First-principles data

Crystal	Space group	Functional	Density of electronic states at ε$_F$ [per eV per atom]
Cu$_3$MgSb$_4$Sr$_2$	P$\bar{4}$m2, No. 115	r²SCAN	0.092
O$_4$TaZr	P2$_1$/c, No. 14	r²SCAN	0.49
Ag$_3$InSr	Cm, No. 8	r²SCAN	0.38
Pt$_2$ScSrTi	I$\bar{4}$m2, No. 119	r²SCAN	0.68
Ga$_4$IrNiSr$_2$	Amm2, No. 38	r²SCAN	0.45
YMgNi2In4	Amm2	r²SCAN	0.41
Hf$_3$Zn	Pm$\bar{3}$m, No. 221	r²SCAN	0.57
Ca6AgGa2	P42/mnm	r²SCAN	0.33
Ca$_4$N$_4$Se	Pnma, No. 62	r²SCAN	0.37
MgAu8Sn2	Immm	r²SCAN	0.28
AgBi$_2$O$_6$Pd	R3, No. 146	r²SCAN	0.20
C$_2$SbSeTi$_4$	P$\bar{6}$m2, No. 187	r²SCAN	0.45
CoGa$_4$Ni$_3$Y$_2$	P$\bar{4}$m2, No. 115	r²SCAN	0.61
Al$_4$Co	Cmmm, No. 65	r²SCAN	0.20
Ti4GaSiN2	P-6m2	r²SCAN	0.47
AuMg$_2$Rh	Fm$\bar{3}$m, No. 225	r²SCAN	0.53